Relaxed structures from a DFT study of these cases, among others:
- a bilayer of GaSe-type Ga2SSe (S-Ga-Ga-Se from the bottom) on H-MoTe2 in AbA BccB stacking; sites lettered from the bottom, anions in capitals, strained to a common lattice
- a bilayer of GaSe-type Ga2SSe (S-Ga-Ga-Se from the bottom) on H-MoTe2 in AbA CaaC stacking; sites lettered from the bottom, anions in capitals, strained to a common lattice
- a bilayer of GaSe-type Ga2SSe (S-Ga-Ga-Se from the bottom) on H-MoTe2 midway between AbA BccB and AbA CaaC stacking; sites lettered from the bottom, anions in capitals, strained to a common lattice
- a bilayer of GaSe-type Ga2SSe (S-Ga-Ga-Se from the bottom) on H-MoTe2 in AbA AbbA stacking; sites lettered from the bottom, anions in capitals, strained to a common lattice
- a bilayer of GaSe-type Ga2SSe (S-Ga-Ga-Se from the bottom) on H-MoTe2 sliding from AbA BccB to AbA CaaC stacking; sites lettered from the bottom, anions in capitals, strained to a common lattice
- a bilayer of GaSe-type Ga2SSe (S-Ga-Ga-Se from the bottom) on H-MoTe2 with its upper layer shifted 1/6 of the cell's long diagonal from AbA AbbA stacking; sites lettered from the bottom, anions in capitals, strained to a common lattice
- a bilayer of GaSe-type Ga2SSe (S-Ga-Ga-Se from the bottom) on H-MoTe2 with its upper layer shifted 5/12 of the cell's long diagonal from AbA AbbA stacking; sites lettered from the bottom, anions in capitals, strained to a common lattice
- a bilayer of GaSe-type Ga2SSe (S-Ga-Ga-Se from the bottom) on H-MoTe2 with its upper layer shifted 7/12 of the cell's long diagonal from AbA AbbA stacking; sites lettered from the bottom, anions in capitals, strained to a common lattice

They can include metastable forms, forms that only their symmetry keeps from distorting, and reference structures, such as a clean host or a free molecule. Many lattices were held, and may come from another functional.

A free-standing sheet (2 Ga, 1 Mo, 1 S, 1 Se and 2 Te atoms), relaxed in r2SCAN+rVV10:
7
Lattice="3.1175 -1.7999 0 3.1175 1.7999 0 0 0 26" pbc="T T F"
Te 0 0 6.822
Mo 2.078 0 8.597
Te 0 0 10.374
S 0 0 14.413
Ga 2.078 0 15.48
Ga 2.078 0 17.913
Se 0 0 19.144

A free-standing sheet (2 Ga, 1 Mo, 1 S, 1 Se and 2 Te atoms), relaxed in r2SCAN+rVV10 with the layers' lateral shift held:
7
Lattice="3.1175 -1.7999 0 3.1175 1.7999 0 0 0 26" pbc="T T F"
Te 0.004 0 6.973
Mo 2.079 0 8.748
Te 6.231 0 10.524
S 1.052 0 14.282
Ga 3.125 0 15.349
Ga 3.108 0 17.781
Se 1.029 0 19.013

A free-standing sheet (2 Ga, 1 Mo, 1 S, 1 Se and 2 Te atoms), relaxed in r2SCAN+rVV10:
7
Lattice="3.1175 -1.7999 0 3.1175 1.7999 0 0 0 26" pbc="T T F"
Te 0 0 7.165
Mo 2.078 0 8.94
Te 0 0 10.716
S 2.078 0 14.079
Ga 4.157 0 15.146
Ga 4.157 0 17.579
Se 2.078 0 18.81

A free-standing sheet (2 Ga, 1 Mo, 1 S, 1 Se and 2 Te atoms), relaxed in r2SCAN+rVV10 with the layers' lateral shift held:
7
Lattice="3.1175 -1.7999 0 3.1175 1.7999 0 0 0 26" pbc="T T F"
Te 6.233 0 7.13
Mo 2.078 0 8.905
Te 0.002 0 10.681
S 2.593 0 14.121
Ga 4.675 0 15.188
Ga 4.68 0 17.62
Se 2.602 0 18.851

A free-standing sheet (2 Ga, 1 Mo, 1 S, 1 Se and 2 Te atoms), relaxed in r2SCAN+rVV10 with the layers' lateral shift held:
7
Lattice="3.1175 -1.7999 0 3.1175 1.7999 0 0 0 26" pbc="T T F"
Te 0 0 7.091
Mo 2.079 0 8.866
Te 0 0 10.642
S 3.117 0 14.155
Ga 5.198 0 15.222
Ga 5.195 0 17.654
Se 3.117 0 18.885

A free-standing sheet (2 Ga, 1 Mo, 1 S, 1 Se and 2 Te atoms), relaxed in r2SCAN+rVV10 with the layers' lateral shift held:
7
Lattice="3.1175 -1.7999 0 3.1175 1.7999 0 0 0 26" pbc="T T F"
Te 0.001 0 7.105
Mo 2.079 0 8.88
Te 6.234 0 10.656
S 3.642 0 14.14
Ga 5.72 0 15.206
Ga 5.711 0 17.639
Se 3.633 0 18.87

A free-standing sheet (2 Ga, 1 Mo, 1 S, 1 Se and 2 Te atoms), relaxed in r2SCAN+rVV10:
7
Lattice="3.1175 -1.7999 0 3.1175 1.7999 0 0 0 26" pbc="T T F"
Te 0 0 7.126
Mo 2.078 0 8.902
Te 0 0 10.676
S 4.157 0 14.109
Ga 0 0 15.175
Ga 0 0 17.607
Se 4.157 0 18.838

A free-standing sheet (2 Ga, 1 Mo, 1 S, 1 Se and 2 Te atoms), relaxed in r2SCAN+rVV10 with the layers' lateral shift held:
7
Lattice="3.1175 -1.7999 0 3.1175 1.7999 0 0 0 26" pbc="T T F"
Te 6.232 0 6.962
Mo 2.078 0 8.738
Te 0.004 0 10.514
S 5.184 0 14.29
Ga 1.031 0 15.357
Ga 1.049 0 17.789
Se 5.206 0 19.02

A free-standing sheet (2 Ga, 1 Mo, 1 S, 1 Se and 2 Te atoms), relaxed in rev-vdW-DF2:
7
Lattice="3.12 -1.8013 0 3.12 1.8013 0 0 0 26" pbc="T T F"
Te 0 0 6.829
Mo 2.08 0 8.615
Te 0 0 10.404
S 0 0 14.345
Ga 2.08 0 15.44
Ga 2.08 0 17.888
Se 0 0 19.151

A free-standing sheet (2 Ga, 1 Mo, 1 S, 1 Se and 2 Te atoms), relaxed in rev-vdW-DF2 with the layers' lateral shift held:
7
Lattice="3.12 -1.8013 0 3.12 1.8013 0 0 0 26" pbc="T T F"
Te 0.004 0 6.976
Mo 2.08 0 8.763
Te 6.236 0 10.551
S 1.055 0 14.216
Ga 3.13 0 15.312
Ga 3.108 0 17.759
Se 1.027 0 19.023

A free-standing sheet (2 Ga, 1 Mo, 1 S, 1 Se and 2 Te atoms), relaxed in rev-vdW-DF2:
7
Lattice="3.12 -1.8013 0 3.12 1.8013 0 0 0 26" pbc="T T F"
Te 0 0 7.178
Mo 2.08 0 8.964
Te 0 0 10.753
S 2.08 0 14.005
Ga 4.16 0 15.101
Ga 4.16 0 17.549
Se 2.08 0 18.813

A free-standing sheet (2 Ga, 1 Mo, 1 S, 1 Se and 2 Te atoms), relaxed in rev-vdW-DF2 with the layers' lateral shift held:
7
Lattice="3.12 -1.8013 0 3.12 1.8013 0 0 0 26" pbc="T T F"
Te 6.238 0 7.137
Mo 2.08 0 8.923
Te 0.002 0 10.711
S 2.593 0 14.051
Ga 4.677 0 15.147
Ga 4.685 0 17.596
Se 2.605 0 18.859

A free-standing sheet (2 Ga, 1 Mo, 1 S, 1 Se and 2 Te atoms), relaxed in rev-vdW-DF2 with the layers' lateral shift held:
7
Lattice="3.12 -1.8013 0 3.12 1.8013 0 0 0 26" pbc="T T F"
Te -0.001 0 7.1
Mo 2.08 0 8.887
Te 0 0 10.674
S 3.121 0 14.084
Ga 5.203 0 15.18
Ga 5.198 0 17.628
Se 3.118 0 18.892

A free-standing sheet (2 Ga, 1 Mo, 1 S, 1 Se and 2 Te atoms), relaxed in rev-vdW-DF2 with the layers' lateral shift held:
7
Lattice="3.12 -1.8013 0 3.12 1.8013 0 0 0 26" pbc="T T F"
Te 0.001 0 7.109
Mo 2.08 0 8.896
Te 6.239 0 10.683
S 3.647 0 14.072
Ga 5.727 0 15.168
Ga 5.713 0 17.616
Se 3.633 0 18.879

A free-standing sheet (2 Ga, 1 Mo, 1 S, 1 Se and 2 Te atoms), relaxed in rev-vdW-DF2:
7
Lattice="3.12 -1.8013 0 3.12 1.8013 0 0 0 26" pbc="T T F"
Te 0 0 7.126
Mo 2.08 0 8.913
Te 0 0 10.7
S 4.16 0 14.044
Ga 0 0 15.14
Ga 0 0 17.588
Se 4.16 0 18.851

A free-standing sheet (2 Ga, 1 Mo, 1 S, 1 Se and 2 Te atoms), relaxed in rev-vdW-DF2 with the layers' lateral shift held:
7
Lattice="3.12 -1.8013 0 3.12 1.8013 0 0 0 26" pbc="T T F"
Te 6.237 0 6.97
Mo 2.08 0 8.757
Te 0.003 0 10.545
S 5.185 0 14.221
Ga 1.028 0 15.316
Ga 1.053 0 17.764
Se 5.214 0 19.027

A free-standing sheet (2 Ga, 1 Mo, 1 S, 1 Se and 2 Te atoms), relaxed in optB86b-vdW:
7
Lattice="3.1146 -1.7982 0 3.1146 1.7982 0 0 0 26" pbc="T T F"
Te 0 0 6.83
Mo 2.076 0 8.618
Te 0 0 10.407
S 0 0 14.345
Ga 2.076 0 15.442
Ga 2.076 0 17.885
Se 0 0 19.15

A free-standing sheet (2 Ga, 1 Mo, 1 S, 1 Se and 2 Te atoms), relaxed in optB86b-vdW with the layers' lateral shift held:
7
Lattice="3.1146 -1.7982 0 3.1146 1.7982 0 0 0 26" pbc="T T F"
Te 0.004 0 6.975
Mo 2.077 0 8.763
Te 6.225 0 10.552
S 1.054 0 14.218
Ga 3.125 0 15.315
Ga 3.102 0 17.759
Se 1.025 0 19.024

A free-standing sheet (2 Ga, 1 Mo, 1 S, 1 Se and 2 Te atoms), relaxed in optB86b-vdW:
7
Lattice="3.1146 -1.7982 0 3.1146 1.7982 0 0 0 26" pbc="T T F"
Te 0 0 7.175
Mo 2.076 0 8.962
Te 0 0 10.751
S 2.076 0 14.009
Ga 4.153 0 15.106
Ga 4.153 0 17.551
Se 2.076 0 18.816

A free-standing sheet (2 Ga, 1 Mo, 1 S, 1 Se and 2 Te atoms), relaxed in optB86b-vdW with the layers' lateral shift held:
7
Lattice="3.1146 -1.7982 0 3.1146 1.7982 0 0 0 26" pbc="T T F"
Te 6.227 0 7.133
Mo 2.076 0 8.921
Te 0.002 0 10.71
S 2.589 0 14.055
Ga 4.669 0 15.152
Ga 4.677 0 17.597
Se 2.601 0 18.862

A free-standing sheet (2 Ga, 1 Mo, 1 S, 1 Se and 2 Te atoms), relaxed in optB86b-vdW with the layers' lateral shift held:
7
Lattice="3.1146 -1.7982 0 3.1146 1.7982 0 0 0 26" pbc="T T F"
Te -0.001 0 7.096
Mo 2.077 0 8.884
Te 0 0 10.673
S 3.115 0 14.088
Ga 5.194 0 15.185
Ga 5.189 0 17.63
Se 3.113 0 18.895

A free-standing sheet (2 Ga, 1 Mo, 1 S, 1 Se and 2 Te atoms), relaxed in optB86b-vdW with the layers' lateral shift held:
7
Lattice="3.1146 -1.7982 0 3.1146 1.7982 0 0 0 26" pbc="T T F"
Te 0.001 0 7.107
Mo 2.077 0 8.895
Te 6.228 0 10.683
S 3.64 0 14.076
Ga 5.717 0 15.173
Ga 5.703 0 17.617
Se 3.627 0 18.882

A free-standing sheet (2 Ga, 1 Mo, 1 S, 1 Se and 2 Te atoms), relaxed in optB86b-vdW:
7
Lattice="3.1146 -1.7982 0 3.1146 1.7982 0 0 0 26" pbc="T T F"
Te 0 0 7.124
Mo 2.076 0 8.913
Te 0 0 10.7
S 4.153 0 14.046
Ga 0 0 15.144
Ga 0 0 17.588
Se 4.153 0 18.853

A free-standing sheet (2 Ga, 1 Mo, 1 S, 1 Se and 2 Te atoms), relaxed in optB86b-vdW with the layers' lateral shift held:
7
Lattice="3.1146 -1.7982 0 3.1146 1.7982 0 0 0 26" pbc="T T F"
Te 6.226 0 6.969
Mo 2.076 0 8.756
Te 0.003 0 10.546
S 5.175 0 14.223
Ga 1.026 0 15.32
Ga 1.052 0 17.763
Se 5.206 0 19.028

A free-standing sheet (2 Ga, 1 Mo, 1 S, 1 Se and 2 Te atoms), relaxed in LDA:
7
Lattice="3.0649 -1.7695 0 3.0649 1.7695 0 0 0 26" pbc="T T F"
Te 0 0 6.88
Mo 2.043 0 8.652
Te 0 0 10.426
S 0 0 14.368
Ga 2.043 0 15.451
Ga 2.043 0 17.854
Se 0 0 19.1

A free-standing sheet (2 Ga, 1 Mo, 1 S, 1 Se and 2 Te atoms), relaxed in LDA with the layers' lateral shift held:
7
Lattice="3.0649 -1.7695 0 3.0649 1.7695 0 0 0 26" pbc="T T F"
Te 0.003 0 7.043
Mo 2.043 0 8.815
Te 6.127 0 10.589
S 1.033 0 14.228
Ga 3.072 0 15.311
Ga 3.056 0 17.715
Se 1.012 0 18.961

A free-standing sheet (2 Ga, 1 Mo, 1 S, 1 Se and 2 Te atoms), relaxed in LDA:
7
Lattice="3.0649 -1.7695 0 3.0649 1.7695 0 0 0 26" pbc="T T F"
Te 0 0 7.304
Mo 2.043 0 9.075
Te 0 0 10.85
S 2.043 0 13.973
Ga 4.087 0 15.058
Ga 4.087 0 17.463
Se 2.043 0 18.709

A free-standing sheet (2 Ga, 1 Mo, 1 S, 1 Se and 2 Te atoms), relaxed in LDA with the layers' lateral shift held:
7
Lattice="3.0649 -1.7695 0 3.0649 1.7695 0 0 0 26" pbc="T T F"
Te 6.128 0 7.255
Mo 2.043 0 9.027
Te 0.002 0 10.801
S 2.547 0 14.026
Ga 4.595 0 15.11
Ga 4.602 0 17.514
Se 2.559 0 18.76

A free-standing sheet (2 Ga, 1 Mo, 1 S, 1 Se and 2 Te atoms), relaxed in LDA with the layers' lateral shift held:
7
Lattice="3.0649 -1.7695 0 3.0649 1.7695 0 0 0 26" pbc="T T F"
Te -0.001 0 7.199
Mo 2.043 0 8.971
Te 0 0 10.744
S 3.066 0 14.073
Ga 5.112 0 15.157
Ga 5.106 0 17.561
Se 3.063 0 18.807

A free-standing sheet (2 Ga, 1 Mo, 1 S, 1 Se and 2 Te atoms), relaxed in LDA with the layers' lateral shift held:
7
Lattice="3.0649 -1.7695 0 3.0649 1.7695 0 0 0 26" pbc="T T F"
Te 0.001 0 7.212
Mo 2.044 0 8.985
Te 6.129 0 10.757
S 3.583 0 14.059
Ga 5.626 0 15.142
Ga 5.612 0 17.546
Se 3.569 0 18.792

A free-standing sheet (2 Ga, 1 Mo, 1 S, 1 Se and 2 Te atoms), relaxed in LDA:
7
Lattice="3.0649 -1.7695 0 3.0649 1.7695 0 0 0 26" pbc="T T F"
Te 0 0 7.241
Mo 2.043 0 9.014
Te 0 0 10.786
S 4.087 0 14.022
Ga 0 0 15.106
Ga 0 0 17.509
Se 4.087 0 18.756

A free-standing sheet (2 Ga, 1 Mo, 1 S, 1 Se and 2 Te atoms), relaxed in LDA with the layers' lateral shift held:
7
Lattice="3.0649 -1.7695 0 3.0649 1.7695 0 0 0 26" pbc="T T F"
Te 6.128 0 7.031
Mo 2.043 0 8.803
Te 0.002 0 10.577
S 5.098 0 14.237
Ga 1.013 0 15.32
Ga 1.031 0 17.723
Se 5.118 0 18.969

A free-standing sheet (2 Ga, 1 Mo, 1 S, 1 Se and 2 Te atoms), relaxed in r2SCAN+rVV10 with the layers' lateral shift held:
7
Lattice="3.1175 -1.7999 0 3.1175 1.7999 0 0 0 26" pbc="T T F"
Te 3.117 1.796 7.044
Mo 2.079 0 8.819
Te 3.118 -1.796 10.595
S 3.118 0.434 14.211
Ga 5.198 0.438 15.278
Ga 5.195 0.464 17.71
Se 3.116 0.464 18.941
